Computed values

[r²SCAN + SOC] gallium orthoniobate (No. 30): r2SCAN gap with the coupling = 3.56 eV
[r²SCAN+rVV10] Cs3LiNp3Se8 (No. 166): volume = 34 Å³ per atom
[DFT-r2SCAN] PbCu2O2 (C2/c): bulk modulus = 58 GPa
[DFT-r2SCAN] FeRhPd2 (Pmmn): mean Bader charge (Fe) = 0.79 e, mean Bader charge (Rh) = -0.20 e, mean Bader charge (Pd) = -0.29 e
[DFT-r2SCAN] Ta4GaAl (No. 124): mean Bader charge (Ta) = 0.41 e, mean Bader charge (Ga) = -1.20 e
[DFT-r2SCAN] Y8GeAs3Se4 (No. 166): absorption of a small sphere in water (400 to 700 nm) = 12 μm²/μm³, absorption of a small sphere in water (700 to 1350 nm) = 18 μm²/μm³
[DFT-r2SCAN] TlLa2InO6 (P21/c): mean Bader charge (Tl) = 1.57 e, mean Bader charge (La) = 2.16 e, mean Bader charge (In) = 1.93 e, mean Bader charge (O) = -1.30 e
[DFT-r2SCAN] Mg4In5Sn2 (No. 10): resistivity times mean free path along worst axis = 14.2 ×10⁻¹⁶ Ω m²
[r²SCAN+rVV10] vacancy-ordered double perovskite rubidium hexabromopalladate(IV) (No. 225): bulk over shear modulus = 1.96, longitudinal sound speed = 2.62 km/s, transverse sound speed = 1.45 km/s, mean sound speed = 1.61 km/s, Debye temperature = 154 K, minimum lattice thermal conductivity = 0.31 W/(m K)
[r²SCAN+rVV10] C10H6Br4Cl2CuN2 (No. 15): distance to the next valence band of its spin = 0.00 eV
[r²SCAN+rVV10] C13H10NO2P (No. 5): field gradient Vzz (P) = 4.85 ×10²¹ V/m², field gradient's asymmetry (P) = 0.13, field gradient Vzz (N) = -6.15 ×10²¹ V/m², field gradient's asymmetry (N) = 0.36, quadrupole coupling size (N) = 3.04 MHz, highest NQR line (N) = 2.55 MHz
[r²SCAN+rVV10] AgPd2Br6 (C2/c): net moment = 0.0 μB per atom